DFT results

Compound; Symmetry; Functional; Largest lasting moment of a d shell in the paramagnet [μB]; Largest instantaneous moment of a d shell [μB]; Mass enhancement of the quasiparticles
PtNi7 intermetallic; P-6m2; PBEsol+DMFT; 0.434; 1.049; 2.250